Calculated properties

Crystal; Case; Theory; Electron affinity (EA) [eV]
BiSbSe2Te; 2D sheet; PBEsol; 4.77
TiSnS4; 2D sheet; PBE; 6.33